Computed values

GGA-PBEsol gives neutral Cr on the Al site (Cr_Al) in intermetallic CrAl [Fd-3m, cubic] (supercell size: 32 atoms) (remark: doubtful) a net spin moment of the cell of 3 μB and a largest spin moment on one atom of 1.904 μB.
GGA-PBEsol gives a Ti substitutional on Cr (Ti_Cr) in B1 CrN (1-in-16 replacement) (remark: not the ground state; doubtful) a net spin moment of the cell of 29.06 μB.
GGA-PBEsol gives a Ge substitutional on N (Ge_N) (site 6 of 8) in zinc nitride ZnN6 [C2, monoclinic] (1-in-48 replacement) a net spin moment of the cell of 1 μB and a largest spin moment on one atom of 0.188 μB.
r²SCAN predicts that N substituting for O in SrLu2O4 [I41/amd] (1 in 16) has a net spin moment of the cell of 1 μB and a largest spin moment on one atom of 0.551 μB.
r²SCAN gives a neutral Ti vacancy (V_Ti) in magnesium lutetium titanium oxide MgLu2TiO6 [P21/c, monoclinic] (supercell size: 40 atoms) a net spin moment of the cell of 4 μB and a largest spin moment on one atom of 0.664 μB.
r²SCAN gives the neutral H interstitial (H_i) in Na2SVO4F3 [P-1, triclinic] (supercell size: 44 atoms) a net spin moment of the cell of 9 μB and a largest spin moment on one atom of 1.863 μB.
GAM gives As substituting for Te (site 3 of 3) in a sheet of Sb4STe5 (1 in 10) (remark: doubtful) a net spin moment of the cell of 0.997 μB.
r²SCAN predicts that Ga substituting for Al in Al2MnWO8 [Cmmm] (1 in 4) has a net spin moment of the cell of 6 μB and a largest spin moment on one atom of 2.604 μB.
r²SCAN gives P substituting for Se (site 1 of 2) in Ba2SiSSe3 [P21/m] (16.7% P) a net spin moment of the cell of 1 μB and a largest spin moment on one atom of 0.402 μB.
HSE gives a Mn substitutional on Nb (Mn_Nb) in rhombohedral perovskite KNbO3 (1-in-7 replacement) (remark: doubtful) a net spin moment of the cell of 3.999 μB.
r²SCAN gives a neutral Mg vacancy (site 2 of 2) in Mg3Y2Si3N8 [Pm] (32-atom cell) a net spin moment of the cell of 2 μB and a largest spin moment on one atom of 0.663 μB.
N12 gives a P substitutional on S (P_S) (site 2 of 3) in Cd5S3Te2 [Cm, monoclinic] (1-in-9 replacement) (remark: doubtful) a net spin moment of the cell of 0.497 μB and a largest spin moment on one atom of 0.061 μB.
HSE predicts that Pb substituting for Bi in LuBi2O4At [P4/mmm] (1 in 8) (remark: doubtful) has a net spin moment of the cell of 0.000 μB and a largest spin moment on one atom of 0.000 μB.
MS-B86bl gives Nb substituting for Ca in cubic antiperovskite Ca3GeO [Pm-3m] (1 in 21) a net spin moment of the cell of 3 μB and a largest spin moment on one atom of 1.885 μB.
r²SCAN predicts that a W substitutional on Ca (W_Ca) in triclinic CaGe2O5 (1-in-4 replacement) (remark: doubtful: the moment doesn't fit the electron count, so bands are partly filled on this k-mesh) has a net spin moment of the cell of 3.092 μB and a largest spin moment on one atom of 1.612 μB.
LDA+U predicts that Li substituting for Sc in thortveitite (Sc2Si2O7) [C2/m] (1 in 8) has a net spin moment of the cell of 2 μB and a largest spin moment on one atom of 0.457 μB.